DFT results

[HSE06] Si, Sn_Si-Fe_i pair, charge +1, spin 3/2, about C2v symmetry, nucleus: Si with 4 Si at 2.34 to 2.36 Å, 4.55 Å from the atom with the most spin, mean of 4 alike (remark: the isotropic part lacks core polarization): ²⁹Si principal hyperfine coupling constant (smallest in magnitude) = -2.61 MHz, ²⁹Si hyperfine parameter A2 (principal values ordered by magnitude) = -2.72 MHz, largest-magnitude principal value of the ²⁹Si hyperfine tensor = -3.94 MHz